First-principles data

1. LaRhP (I41md): HSE06 D(E) averaged from about 0.2 eV below to about 0.2 eV above EF 0.404 states/eV per atom
2. InZn (I4₁/amd), constrained to the InSn lattice: r²SCAN D(E) averaged from about 0.2 eV below to about 0.2 eV above EF 0.455 states/eV per atom, ⟨vF⟩ 12.89 10⁵ m/s, Drude plasma energy ħω_p averaged over directions 8.905 eV, Drude ħω_p (ab-plane component) 9.248 eV, intraband plasma frequency ωp (E ∥ c) 8.175 eV, product of resistivity and electron mean free path, averaged over directions 8.463 10⁻¹⁶ Ω m²
3. Sn₂S (P6₃/mmc): r2SCAN+rVV10 D(E) averaged from about 0.2 eV below to about 0.2 eV above EF 0.378 states/eV per atom
4. hcp metallic silver (P6₃/mmc), under +2.25% shear between [112̄0] and [0001]: PBEsol+D3(BJ) D(E) averaged from about 0.2 eV below to about 0.2 eV above EF 0.275 states/eV per atom, ⟨vF⟩ 13.27 10⁵ m/s, energy difference ΔE with respect to the unstrained lattice 0.459 meV atom⁻¹, shear stress τ 0.669 GPa
5. ScCo₃C (Pm3̄m): LDA D(E) averaged from about 0.2 eV below to about 0.2 eV above EF 0.419 states/eV per atom
6. BaNi₃Zn₂ (P6/mmm): LAK D(E) averaged from about 0.2 eV below to about 0.2 eV above EF 0.453 states/eV per atom
7. YNb₂B₆ (P6/mmm): optB86b-vdW D(E) averaged from about 0.2 eV below to about 0.2 eV above EF 0.239 states/eV per atom
8. Au2B (P63/mmc), on the lattice of Pt2B: r2SCAN+SOC D(E) averaged from about 0.2 eV below to about 0.2 eV above EF 0.298 states/eV per atom
9. Ti₃Nb₂Zn (Cmmm), constrained to the Ti₃Mo₂Zn lattice: GGA-PBEsol D(E) averaged from about 0.2 eV below to about 0.2 eV above EF 1.217 states/eV per atom, Drude plasma energy ħω_p averaged over directions 4.851 eV, product of resistivity and electron mean free path, averaged over directions 7.581 10⁻¹⁶ Ω m²
10. ordered Sn₀.₅Ge₀.₅ (P3̄m1): WC+SOC D(E) averaged from about 0.2 eV below to about 0.2 eV above EF 0.234 states/eV per atom, ⟨vF⟩ 4.291 10⁵ m/s
11. Ir₃Au (R3̄m), +1% equibiaxial strain in (0001): AM05 D(E) averaged from about 0.2 eV below to about 0.2 eV above EF 0.946 states/eV per atom, ⟨vF⟩ 5.085 10⁵ m/s
12. Ta₄CN₃ (Pm): r²SCAN D(E) averaged from about 0.2 eV below to about 0.2 eV above EF 0.411 states/eV per atom